Calculated properties

cesium chromate (Pnma), (101) surface plane, O termination above O; r2SCAN meta-GGA; outward relaxation of surface O atoms relative to the slab center -0.26 angstrom
hafnium trisulfide (Cmcm), interstitial H atom (H$_\text{i}$), in the growth that favours it most; r2SCAN+rVV10 with HSE06 band edges (remark: further charges may be stable); defect formation energy at mid-gap 1.51 eV
Bi$_2$S$_6$O$_{21}$ (P$\bar{1}$), N atom occupying an O lattice site (N$_\text{O}$), site 2i at 0.27 0.72 0.44; r2SCAN+rVV10 with HSE06 band edges; spectral width of the emission at room temperature (e⁻ capture, initial q = 0) 0.90 eV
RbMnO$_2$ (P$\bar{1}$), (010) surface plane, Rb termination above Rb and 3 O, from the bulk band edges; r2SCAN+U; E$_{vac}$ − E$_{CBM}$ 0.2 eV